Calculated properties

HISS run on HfZrO4 (Pc), N on O's site, on the O site with 2 Hf + 1 Zr neighbours at a mean 2.11 Å, net spin 0 μB at charge +1 and 1 μB at charge 0 (remark: a lower electronic state was found; one charge is never the lowest (negative U); one vibration describes it poorly; such values missed their lab check) finished: Huang-Rhys parameter for charge state +1, from the relaxed geometry of charge state 0 = 38, ħΩ (charge +1, +1/0 configuration coordinate) = 63 meV, ħΩ (charge 0, +1/0 configuration coordinate) = 39 meV
HSE run on wurtzite GaN (P63mc), Be on Ga's site next to Ca on Ga's site, net spin 0 μB at charge 0 and 1 μB at charge -1 (remark: one vibration describes it poorly; from an extrapolated curve; such values missed their lab check) finished: Huang-Rhys parameter for charge state 0, from the relaxed geometry of charge state -1 = 26, Huang-Rhys parameter for charge state -1, from the relaxed geometry of charge state 0 = 61
HSE run on diamond cubic Si (Fd3̄m), Siᵢ-As_{Si} pair, total magnetic moment 1 μB for q = 0 and 0 μB for q = -1 (remark: it has rearranged away from the named sites; one vibration describes it poorly; such values missed their lab check) finished: Huang-Rhys parameter for charge state 0, from the relaxed geometry of charge state -1 = 15, ħΩ (charge 0, 0/-1 configuration coordinate) = 10 meV, Huang-Rhys parameter for charge state -1, from the relaxed geometry of charge state 0 = 11, ħΩ (charge -1, 0/-1 configuration coordinate) = 9 meV
r²SCAN run on bromellite (BeO), Hᵢ defect, net spin moment: 0 μB for charge +1, 1 μB for charge 0, metastable defect configuration for charge +1 (remark: one charge is never the lowest (negative U); one vibration describes it poorly; from an extrapolated curve; such values missed their lab check) finished: Huang-Rhys parameter for charge state 0, from the relaxed geometry of charge state +1 = 38
HSE run on B1 MgO, Pt_{Mg} defect, total magnetic moment 1 μB for q = -1 and 0 μB for q = -2 (remark: one vibration describes it poorly; such values missed their lab check) finished: Huang-Rhys parameter for charge state -1, from the relaxed geometry of charge state -2 = 130, ħΩ (charge -1, -1/-2 configuration coordinate) = 16 meV, Huang-Rhys parameter for charge state -2, from the relaxed geometry of charge state -1 = 91, ħΩ (charge -2, -1/-2 configuration coordinate) = 18 meV
DD-r²SCAN run on monoclinic ZrO₂, Ir_{Zr} defect, total magnetic moment 0 μB for q = -1 and 1 μB for q = -2 (remark: a lower electronic state was found; one charge is never the lowest (negative U); one vibration describes it poorly; from an extrapolated curve; such values missed their lab check) finished: Huang-Rhys parameter for charge state -2, from the relaxed geometry of charge state -1 = 100
r²SCAN run on zinc-blende ZnSe (F4̄3m), Hᵢ defect, total magnetic moment 1 μB for q = 0 and 0 μB for q = -1 (remark: one charge is never the lowest (negative U); one vibration describes it poorly; from an extrapolated curve; such values missed their lab check) finished: Huang-Rhys parameter for charge state 0, from the relaxed geometry of charge state -1 = 53
DD-r²SCAN run on α-Al₂O₃ (R3̄c), Hᵢ-C_{O} pair, net spin moment: 0 μB for charge +3, 1 μB for charge +2, metastable defect configuration for charge +2 (remark: it has rearranged away from the named sites; one charge is never the lowest (negative U); one vibration describes it poorly; such values missed their lab check) finished: Huang-Rhys parameter for charge state +3, from the relaxed geometry of charge state +2 = 35, ħΩ (charge +3, +3/+2 configuration coordinate) = 91 meV, Huang-Rhys parameter for charge state +2, from the relaxed geometry of charge state +3 = 71, ħΩ (charge +2, +3/+2 configuration coordinate) = 60 meV
DD-r²SCAN run on α-quartz SiO₂ (P3₂21), Hᵢ-S_{O} pair, net spin moment: 0 μB for charge +1, 1 μB for charge 0, metastable defect configuration for charge 0 (remark: a lower electronic state was found; one charge is never the lowest (negative U); one vibration describes it poorly; such values missed their lab check) finished: Huang-Rhys parameter for charge state +1, from the relaxed geometry of charge state 0 = 55, ħΩ (charge +1, +1/0 configuration coordinate) = 85 meV, Huang-Rhys parameter for charge state 0, from the relaxed geometry of charge state +1 = 42, ħΩ (charge 0, +1/0 configuration coordinate) = 51 meV, spectral width of the emission at T = 0 K (h⁺ capture, initial q = 0) = 1.03 eV
HISS run on β-Si3N4 (P63/m), Hf on Si's site next to a vacancy of N, on the N site with 3 Si neighbours at a mean 1.73 Å, net spin 0 μB at charge +3 and 1 μB at charge +2, in a metastable form at charge +2 (remark: one charge is never the lowest (negative U); one vibration describes it poorly; such values missed their lab check) finished: Huang-Rhys parameter for charge state +3, from the relaxed geometry of charge state +2 = 49, ħΩ (charge +3, +3/+2 configuration coordinate) = 30 meV, Huang-Rhys parameter for charge state +2, from the relaxed geometry of charge state +3 = 37, ħΩ (charge +2, +3/+2 configuration coordinate) = 43 meV, free-to-bound emission linewidth at 0 K (electron capture in charge state +3) = 0.51 eV